Within PBE0-D3(BJ)//ωB97X-D3(BJ), gaseous Ru(CH3CH(CH3)O)F4 is found to have an energy of the S = 1/2 state relative to the S = 3/2 state of 43.1 kJ mol⁻¹.

Within PBE0-D3(BJ)//ωB97X-D3(BJ), gaseous Ir(NH2)F5 (remark: the doublet is spin-contaminated, so the true gap may be twice this; strong spin-orbit coupling is left out) is found to have an energy of the S = 1/2 state relative to the S = 3/2 state of 16.3 kJ mol⁻¹.